Computed values

formula & symmetry & system & theory & result \\
\hline
monoclinic Cs3At2IBr3Cl3 & Cm & - & hybrid DFT (HSE06) & computed Eg^dir 2.980 eV \\
rhombohedral CsKBr2 & R-3m & - & HSE12 & computed Eg^dir 5.773 eV; harmonic mean of the directional hole effective masses 1.567 m0; Voigt–Reuss–Hill shear modulus 6.43 GPa; E_Hill 16.45 GPa; elastic modulus C11 19.88 GPa; elastic modulus C12 7.12 GPa \\
orthorhombic MgBe3Se3Te & Pmm2 & - & hybrid DFT (HSE06) & computed Eg^dir 2.927 eV \\
monoclinic Li2SrI4 & C2/m & - & evGW0@r2SCAN & computed Eg^dir 6.562 eV \\
Sc3InN4 & Pmmm & -1.2% biaxial strain in the (010) plane & HSE12 & computed Eg^dir 2.200 eV \\
tetragonal Ga4CO4 & I-4 & +1.5% uniaxial strain parallel to [110] & DFT (r2SCAN) & computed Eg^dir 2.537 eV \\
HgZn3S4 & P3m1 & - & DD-RSH-CAM & computed Eg^dir 2.403 eV \\
monoclinic ScBrI2 & C2/m & under an applied pressure of 1.5 GPa & HSE06+D3 & computed Eg^dir 2.167 eV \\